Computed values

When gold incorporated on the aluminum sublattice in α-Al$_{2}$O$_{3}$ (charge -1, spin 1/2, about C1 symmetry, nucleus: Au with 6 O at 2.05 to 2.42 Å, part of the defect and with the most spin) is calculated with hybrid DFT (HSE06) (remark: transition-metal guests' couplings missed their lab check; the orbital term is left out, and may be large), the ¹⁹⁷Au principal hyperfine coupling constant of smallest magnitude is -126 MHz, the intermediate-magnitude principal value of the ¹⁹⁷Au hyperfine tensor is -137 MHz, the A(¹⁹⁷Au) principal value (largest in magnitude) is -212 MHz and the core-polarization contribution to the isotropic ¹⁹⁷Au hyperfine coupling is -99.8 MHz.
We ran hybrid DFT (HSE06) on the complex formed by interstitial vanadium and gold on a lattice site in Si (charge +1, spin 1/2, about C2v symmetry, nucleus: Au with 4 Si at 2.40 to 2.46 Å and 1 V at 2.75 Å, part of the defect, 2.75 Å from the atom with the most spin) (remark: transition-metal guests' couplings missed their lab check; the ground state is unsure; may be spin-contaminated; rough, as it's sensitive to the k-mesh; the orbital term is left out, and may be large) and found that its ¹⁹⁷Au principal hyperfine coupling constant of smallest magnitude is 26.5 MHz, its intermediate-magnitude principal value of the ¹⁹⁷Au hyperfine tensor is 50.7 MHz, its A(¹⁹⁷Au) principal value (largest in magnitude) is 73.2 MHz and its core-polarization contribution to the isotropic ¹⁹⁷Au hyperfine coupling is 4.30 MHz.